crystal & symmetry & case & theory & remark & result \\
\hline
SrCa$_2$LaNi & P4/mmm & (100)-plane biaxial strain: -2.25%, cell clamped out of plane & SevenNet-l3i5 (machine-learned potential) & without LO-TO splitting & top zone-centre optical mode 212 cm-1 \\
Na$_2$TaNb$_5$O$_{16}$ & P1 & - & r2SCAN meta-GGA & without LO-TO splitting & top zone-centre optical mode 898 cm-1 \\
bismuthinite (Bi$_2$S$_3$) & Pnma & applied [010]–[100] shear of +2.4% & rVV10 & - & E$_{strained}$ − E$_{unstrained}$ 0.256 meV atom⁻¹; shear stress 0.131 GPa \\
SrPt$_2$Al$_9$ & P6/mmm & - & WC & - & volume 19 A^3/atom \\